1. KLaTe2 (R-3m): r2SCAN+rVV10 bulk modulus 29 GPa
2. Cu2SiTe3 (Cc), (110) slab: DFT-r2SCAN surface energy σ 0.35 J m⁻²
3. La3Ga5GeO14 (P3): DFT-r2SCAN net magnetization 0.00 μB/atom
4. Cu2CdSiTe2Se2 (C2): DD-r2SCANH with spin-orbit coupling smallest vertical gap relative to the band gap Eg, both from DD-r2SCANH 0.00 eV
5. HfTaB4 (P6/mmm): DFT-r2SCAN mean atomic volume 9.5 A^3/atom
6. La2SiP (Cmcm): Boltzmann equation in r2SCAN wave-like tunneling fraction of the lattice thermal conductivity at 300 K calculated with r2SCAN 0.86 %, mean phonon Γ/ω (r2SCAN, 300 K) 0.9 %
7. eta-Mo3Mn3C, (110) slab: DFT-r2SCAN surface energy σ 2.60 J m⁻²
8. CdGaSbTe (R3m), temperature: 300, mass of: Cd, mass: 200.6: Boltzmann equation in r2SCAN+rVV10, with Cd's mass set to 200.6 wave-like tunneling fraction of the lattice thermal conductivity at 300 K from the Boltzmann transport equation in r2SCAN with the mass of one element altered 0.81 %, 4-phonon to total scattering rate ratio τ_4ph⁻¹/τ_tot⁻¹ for heat-carrying modes with one element's mass rescaled (phonon BTE, r2SCAN, 300 K) 19.6 %, phonon mean free path at 50% cumulative lattice thermal conductivity at 300 K (BTE, r2SCAN, one element's mass changed) 53.0 nm, κph,a (300 K, r2SCAN BTE, modified mass for one atomic species) 6.42 W/m·K, κl,b (300 K, BTE, r2SCAN, mass substitution on one element) 6.42 W/m·K, κL along c at 300 K (r2SCAN BTE, mass of one atomic species changed) 4.76 W/m·K
9. Zn5Se4S (R3m): DFT-HSE06 ω_max(Γ) in HSE06 without LO-TO splitting 316 cm⁻¹, band strength A of the most intense infrared absorption with the HSE06 hybrid functional 514 km/mol per formula unit, volume-normalized sum of all IR mode intensities calculated with HSE06 9.04 km/mol per Å³, HSE06-calculated ratio of the strongest infrared line's strength to the summed strength of all lines 25 %, HSE06 frequency of the most intense IR mode 207 cm⁻¹
10. BaBi2O6 (P-31m): DFT-HSE06 theoretical smallest direct band-gap energy Eg,dir 2.85 eV; vs experiment: optical gap = 2.6 eV (diffuse reflectance)
11. La11V4O26 (P-1): DFT-r2SCAN E_f -3.46 eV per atom
12. Hf2Ti3C4 (C2/m), spin-orbit: if heavy: the Boltzmann equation for a metal (on r2SCAN's electron-phonon coupling, with PBEsol's spin-orbit correction) resistivity due to phonon scattering at 300 K, calculated with the r2SCAN functional and any correction for spin-orbit interaction 22.84 uOhm cm, ρph(300 K) along the best-conducting direction (r2SCAN, SOC-corrected where applicable) 16.36 uOhm cm, maximum-to-minimum directional resistivity ratio from r2SCAN with any spin-orbit coupling correction 2.55, electron mean free path λ at 300 K (r2SCAN, with any SOC correction) 8.6 nm, Drude transport lifetime τtr at T = 300 K 18.39 fs, line resistivity at 8 nm linewidth and 300 K (square cross-section, r2SCAN with any spin-orbit coupling correction) 29.8 uOhm cm
13. beta-Sr2SiO4 (P21/c): r2SCAN, quasi-harmonic to first order mean linear thermal expansion coefficient at 300 K from r2SCAN 10.9 ppm/K, average linear thermal expansion coefficient from 300 to 1000 K calculated with r2SCAN 12.1 ppm/K, r2SCAN Grüneisen parameter γ at 300 K 1.32, isochoric temperature derivative of pressure at 300 K from r2SCAN 2.91 MPa/K
14. Mn3PaO6 (P1): DFT-r2SCAN d33,max 15.5 pC/N, largest e33 over all crystal orientations 1.44 C/m2, largest transverse piezoelectric stress coefficient e31,f of a film clamped in plane 1.05 C/m2, hydrostatic piezoelectric coefficient dh 9.68 pC/N, maximum shear-mode piezoelectric charge coefficient 19.9 pC/N
15. Zn2TaN3 (Cmc2_1), temperature: 900, carriers: electrons, doping: 19: AMSET, without screening, in r2SCAN with spin-orbit coupling μe (AMSET, 900 K) 6 cm²/(V s), AMSET thermopower at n = 10¹⁹ cm⁻³ and T = 900 K -427 μV/K, (S²σ)_max (n-type, T = 900 K, AMSET) 7.2 μW/(cm K²)
16. Mg2CrO4 (Fd-3m): r2SCAN+U bulk modulus 172 GPa
17. Mn4Fe3Al (R-3m), (11-20) slab: DFT-r2SCAN surface energy σ 1.97 J m⁻²
18. Cu2MgGeSe4 (Pmn2_1): DFT-r2SCAN static dielectric constant 10.7
19. Y4CdS2 (Cmcm): DFT-r2SCAN bulk modulus 74 GPa
20. Ni3S2 (R32): DFT-r2SCAN ρ(300 K) for 8 nm × 8 nm wire from r2SCAN 35.0 uOhm cm
21. NaGaVO4 (P2/c): r2SCAN+U, with HSE06's ε∞ highest Γ-point phonon frequency including LO–TO splitting 762 cm⁻¹, refractive index for light polarised along the slowest principal axis 2.10
22. NaCl-type SnAs: DFT-r2SCAN net magnetization 0.00 μB/atom
23. YAB (YAl3(BO3)4) (R32): r2SCAN+rVV10 shear modulus 92 GPa, tensile modulus 240 GPa
24. ScTaB4 (Immm), (001) slab: DFT-r2SCAN surface energy σ 3.83 J m⁻²
25. La2AgZn3 (Fmmm): Meep, on r2SCAN WGP ER (λ = 365 nm) 15.1 dB, TM transmittance of the wire-grid polarizer at 365 nm 60 %
26. columbite CdTa2O6: Boltzmann equation in the hybrid HSE06 relative coherence contribution to the lattice thermal conductivity at 300 K (BTE, HSE06) 15.73 %, max-to-min anisotropy ratio of the phonon thermal conductivity at 300 K from HSE06 BTE calculations 1.47, smallest eigenvalue of the HSE06 κl tensor at 300 K 3.07 W/m·K, average phonon linewidth-to-frequency ratio at 300 K from the Boltzmann transport equation with HSE06 2.62 %, orientationally averaged κph at T = 300 K from the BTE with HSE06 force constants 3.77 W/m·K
27. Zr4CN3 (C2/m): DFT-r2SCAN E_f -1.74 eV per atom
28. chalcopyrite MgGeP2: DFT-r2SCAN lattice thermal conductivity along the a axis at 300 K from the Boltzmann transport equation with r2SCAN 22.61 W/m·K, κ_lat,b (300 K, BTE, r2SCAN) 22.61 W/m·K, lattice thermal conductivity along the c axis at 300 K (BTE, r2SCAN) 25.86 W/m·K, r2SCAN BTE mean free path Λ50 at 50% thermal conductivity accumulation at 300 K 195.3 nm, isotopically pure average lattice thermal conductivity at 300 K (r2SCAN, BTE) 25.03 W/m·K, four-phonon scattering fraction for heat-carrying modes at 300 K from the Boltzmann transport equation with r2SCAN 6.3 %
29. NaHf3S6 (C2/m): r2SCAN+rVV10 E_f -1.79 eV per atom
30. CaIn2 (P6_3/mmc): DFT-r2SCAN mass per unit volume 5.53 g/cm3, decomposition energy ΔEd (compound minus competing phases) -120 meV/atom, cohesive energy Ec 2.89 eV per atom, total DOS at the Fermi energy 0.13 per eV per atom
31. Zn2SiSe4 (I-42m), temperature: 300, grain: 20: r2SCAN+rVV10 lattice thermal conductivity along the c axis at 300 K (BTE, r2SCAN) 10.01 W/m·K
32. Bi2TiO5 (Cmc2_1): DFT-HSE06 theoretical smallest direct band-gap energy Eg,dir 3.88 eV